Calculated properties

With scalar-relativistic r2SCAN, we obtain for an isolated pair of neutral V and Lu atoms (lowest electronic state found, classical scattering by the repulsive part of the potential, Lu striking V at rest, by laboratory energy) (remark: not checked against measurements) a nuclear stopping cross section (at 443 eV) of 605 eV Å², a nuclear stopping cross section (at 1330 eV) of 1170 eV Å², a nuclear stopping cross section (at 4435 eV) of 2250 eV Å² and a nuclear stopping cross section (at 13304 eV) of 3640 eV Å².
With scalar-relativistic r2SCAN, we obtain for the O + Os system (two neutral atoms in free space) (lowest-energy electronic solution found, classical scattering integral over the repulsive part of the pair potential, Os impact on O at rest, energy as E_lab) (remark: not checked against measurements) a nuclear stopping cross section (at 1289 eV) of 498 eV Å², a nuclear stopping cross section (at 3867 eV) of 959 eV Å², a nuclear stopping cross section (at 12890 eV) of 1720 eV Å² and a nuclear stopping cross section (at 38670 eV) of 2520 eV Å².
With scalar-relativistic r2SCAN, we obtain for the Mg + Ti system (two neutral atoms in free space) (lowest-energy electronic solution found, classical scattering integral over the repulsive part of the pair potential, Ti impact on Mg at rest, energy as E_lab) (remark: not checked against measurements) a nuclear stopping cross section (at 297 eV) of 410 eV Å², a nuclear stopping cross section (at 891 eV) of 648 eV Å², a nuclear stopping cross section (at 2969 eV) of 962 eV Å² and a nuclear stopping cross section (at 8908 eV) of 1280 eV Å².
Calculations on an isolated pair of neutral Ne and Br atoms (lowest electronic state found, classical scattering by the repulsive part of the potential, Ne striking Br at rest, by laboratory energy) with scalar-relativistic r2SCAN (remark: not checked against measurements) yield a nuclear stopping cross section (at 125 eV) of 115 eV Å², a nuclear stopping cross section (at 376 eV) of 205 eV Å², a nuclear stopping cross section (at 1253 eV) of 334 eV Å² and a nuclear stopping cross section (at 3758 eV) of 452 eV Å².
With scalar-relativistic r2SCAN, we obtain for the Ni + Ta system (two neutral atoms in free space) (lowest-energy electronic solution found, classical scattering integral over the repulsive part of the pair potential, Ni impact on Ta at rest, energy as E_lab) (remark: not checked against measurements) a nuclear stopping cross section (at 132 eV) of 193 eV Å², a nuclear stopping cross section (at 397 eV) of 385 eV Å², a nuclear stopping cross section (at 1324 eV) of 759 eV Å² and a nuclear stopping cross section (at 3973 eV) of 1280 eV Å².
With scalar-relativistic r2SCAN, we obtain for the Fe + Ge system (two neutral atoms in free space) (lowest-energy electronic solution found, classical scattering integral over the repulsive part of the pair potential, Fe impact on Ge at rest, energy as E_lab) (remark: not checked against measurements) a nuclear stopping cross section (at 177 eV) of 312 eV Å², a nuclear stopping cross section (at 531 eV) of 585 eV Å², a nuclear stopping cross section (at 1769 eV) of 1020 eV Å² and a nuclear stopping cross section (at 5307 eV) of 1550 eV Å².
With scalar-relativistic r2SCAN, we obtain for the Al + La system (two neutral atoms in free space) (lowest-energy electronic solution found, classical scattering integral over the repulsive part of the pair potential, La impact on Al at rest, energy as E_lab) (remark: not checked against measurements) a nuclear stopping cross section (at 615 eV) of 753 eV Å², a nuclear stopping cross section (at 1844 eV) of 1250 eV Å², a nuclear stopping cross section (at 6148 eV) of 2050 eV Å² and a nuclear stopping cross section (at 18445 eV) of 2920 eV Å².
Calculations on the C + Tl system (two neutral atoms in free space) (lowest-energy electronic solution found, classical scattering integral over the repulsive part of the pair potential, Tl impact on C at rest, energy as E_lab) with scalar-relativistic r2SCAN (remark: not checked against measurements) yield a nuclear stopping cross section (at 1802 eV) of 554 eV Å², a nuclear stopping cross section (at 5405 eV) of 982 eV Å², a nuclear stopping cross section (at 18016 eV) of 1640 eV Å² and a nuclear stopping cross section (at 54048 eV) of 2280 eV Å².
Calculations on an isolated pair of neutral Y and Pb atoms (lowest electronic state found, classical scattering by the repulsive part of the potential, Pb striking Y at rest, by laboratory energy) with scalar-relativistic r2SCAN (remark: not checked against measurements) yield a nuclear stopping cross section (at 333 eV) of 811 eV Å², a nuclear stopping cross section (at 999 eV) of 1530 eV Å², a nuclear stopping cross section (at 3331 eV) of 2890 eV Å² and a nuclear stopping cross section (at 9992 eV) of 4760 eV Å².
Calculations on the Al + P system (two neutral atoms in free space) (lowest-energy electronic solution found, classical scattering integral over the repulsive part of the pair potential, Al impact on P at rest, energy as E_lab) with scalar-relativistic r2SCAN (remark: not checked against measurements) yield a nuclear stopping cross section (at 187 eV) of 254 eV Å², a nuclear stopping cross section (at 561 eV) of 406 eV Å², a nuclear stopping cross section (at 1871 eV) of 627 eV Å² and a nuclear stopping cross section (at 5613 eV) of 745 eV Å².
With scalar-relativistic r2SCAN, we obtain for an isolated pair of neutral Kr and Tc atoms (lowest electronic state found, classical scattering by the repulsive part of the potential, Kr striking Tc at rest, by laboratory energy) (remark: not checked against measurements) a nuclear stopping cross section (at 186 eV) of 441 eV Å², a nuclear stopping cross section (at 557 eV) of 836 eV Å², a nuclear stopping cross section (at 1856 eV) of 1500 eV Å² and a nuclear stopping cross section (at 5568 eV) of 2350 eV Å².
Calculations on the Ti + Y system (two neutral atoms in free space) (lowest-energy electronic solution found, classical scattering integral over the repulsive part of the pair potential, Ti impact on Y at rest, energy as E_lab) with scalar-relativistic r2SCAN (remark: not checked against measurements) yield a nuclear stopping cross section (at 154 eV) of 280 eV Å², a nuclear stopping cross section (at 462 eV) of 518 eV Å², a nuclear stopping cross section (at 1538 eV) of 912 eV Å² and a nuclear stopping cross section (at 4615 eV) of 1340 eV Å².
Calculations on the B + Se system (two neutral atoms in free space) (lowest-energy electronic solution found, classical scattering integral over the repulsive part of the pair potential, B impact on Se at rest, energy as E_lab) with scalar-relativistic r2SCAN (remark: not checked against measurements) yield a nuclear stopping cross section (at 114 eV) of 53.7 eV Å², a nuclear stopping cross section (at 341 eV) of 85.6 eV Å², a nuclear stopping cross section (at 1137 eV) of 128 eV Å² and a nuclear stopping cross section (at 3411 eV) of 154 eV Å².
With scalar-relativistic r2SCAN, we obtain for an isolated pair of neutral H and Ga atoms (lowest electronic state found, classical scattering by the repulsive part of the potential, Ga striking H at rest, by laboratory energy) (remark: not checked against measurements) a nuclear stopping cross section (at 7017 eV) of 159 eV Å², a nuclear stopping cross section (at 21051 eV) of 212 eV Å², a nuclear stopping cross section (at 70170 eV) of 256 eV Å² and a nuclear stopping cross section (at 210509 eV) of 238 eV Å².
Calculations on an isolated pair of neutral As and Xe atoms (lowest electronic state found, classical scattering by the repulsive part of the potential, Xe striking As at rest, by laboratory energy) with scalar-relativistic r2SCAN (remark: not checked against measurements) yield a nuclear stopping cross section (at 275 eV) of 667 eV Å², a nuclear stopping cross section (at 826 eV) of 1220 eV Å², a nuclear stopping cross section (at 2752 eV) of 2230 eV Å² and a nuclear stopping cross section (at 8257 eV) of 3480 eV Å².
With scalar-relativistic r2SCAN, we obtain for a pair of neutral Cl atoms in vacuum (lowest electronic state found, classical scattering by the repulsive part of the potential, Cl striking Cl at rest, by laboratory energy) (remark: not checked against measurements) a nuclear stopping cross section (at 200 eV) of 329 eV Å², a nuclear stopping cross section (at 600 eV) of 575 eV Å², a nuclear stopping cross section (at 2000 eV) of 829 eV Å² and a nuclear stopping cross section (at 6000 eV) of 1070 eV Å².
Calculations on the B + Cu system (two neutral atoms in free space) (lowest-energy electronic solution found, classical scattering integral over the repulsive part of the pair potential, B impact on Cu at rest, energy as E_lab) with scalar-relativistic r2SCAN (remark: not checked against measurements) yield a nuclear stopping cross section (at 117 eV) of 51.8 eV Å², a nuclear stopping cross section (at 351 eV) of 88.5 eV Å², a nuclear stopping cross section (at 1170 eV) of 133 eV Å² and a nuclear stopping cross section (at 3510 eV) of 160 eV Å².
Calculations on the Fe + Mo system (two neutral atoms in free space) (lowest-energy electronic solution found, classical scattering integral over the repulsive part of the pair potential, Fe impact on Mo at rest, energy as E_lab) with scalar-relativistic r2SCAN (remark: not checked against measurements) yield a nuclear stopping cross section (at 158 eV) of 260 eV Å², a nuclear stopping cross section (at 475 eV) of 512 eV Å², a nuclear stopping cross section (at 1582 eV) of 994 eV Å² and a nuclear stopping cross section (at 4746 eV) of 1580 eV Å².
With scalar-relativistic r2SCAN, we obtain for the O + Y system (two neutral atoms in free space) (lowest-energy electronic solution found, classical scattering integral over the repulsive part of the pair potential, O impact on Y at rest, energy as E_lab) (remark: not checked against measurements) a nuclear stopping cross section (at 118 eV) of 78.6 eV Å², a nuclear stopping cross section (at 354 eV) of 146 eV Å², a nuclear stopping cross section (at 1180 eV) of 238 eV Å² and a nuclear stopping cross section (at 3540 eV) of 317 eV Å².
Calculations on the S + Cs system (two neutral atoms in free space) (lowest-energy electronic solution found, classical scattering integral over the repulsive part of the pair potential, S impact on Cs at rest, energy as E_lab) with scalar-relativistic r2SCAN (remark: not checked against measurements) yield a nuclear stopping cross section (at 124 eV) of 187 eV Å², a nuclear stopping cross section (at 372 eV) of 330 eV Å², a nuclear stopping cross section (at 1241 eV) of 536 eV Å² and a nuclear stopping cross section (at 3724 eV) of 766 eV Å².
With scalar-relativistic r2SCAN, we obtain for the N + Rb system (two neutral atoms in free space) (lowest-energy electronic solution found, classical scattering integral over the repulsive part of the pair potential, N impact on Rb at rest, energy as E_lab) (remark: not checked against measurements) a nuclear stopping cross section (at 116 eV) of 72.5 eV Å², a nuclear stopping cross section (at 349 eV) of 129 eV Å², a nuclear stopping cross section (at 1164 eV) of 198 eV Å² and a nuclear stopping cross section (at 3492 eV) of 259 eV Å².
With scalar-relativistic r2SCAN, we obtain for the Se + W system (two neutral atoms in free space) (lowest-energy electronic solution found, classical scattering integral over the repulsive part of the pair potential, Se impact on W at rest, energy as E_lab) (remark: not checked against measurements) a nuclear stopping cross section (at 143 eV) of 288 eV Å², a nuclear stopping cross section (at 429 eV) of 553 eV Å², a nuclear stopping cross section (at 1430 eV) of 1040 eV Å² and a nuclear stopping cross section (at 4289 eV) of 1740 eV Å².
With scalar-relativistic r2SCAN, we obtain for the Na + Ta system (two neutral atoms in free space) (lowest-energy electronic solution found, classical scattering integral over the repulsive part of the pair potential, Na impact on Ta at rest, energy as E_lab) (remark: not checked against measurements) a nuclear stopping cross section (at 113 eV) of 81.1 eV Å², a nuclear stopping cross section (at 338 eV) of 141 eV Å², a nuclear stopping cross section (at 1127 eV) of 243 eV Å² and a nuclear stopping cross section (at 3381 eV) of 366 eV Å².
With scalar-relativistic r2SCAN, we obtain for the Zr + Rh system (two neutral atoms in free space) (lowest-energy electronic solution found, classical scattering integral over the repulsive part of the pair potential, Zr impact on Rh at rest, energy as E_lab) (remark: not checked against measurements) a nuclear stopping cross section (at 189 eV) of 415 eV Å², a nuclear stopping cross section (at 566 eV) of 841 eV Å², a nuclear stopping cross section (at 1886 eV) of 1650 eV Å² and a nuclear stopping cross section (at 5659 eV) of 2620 eV Å².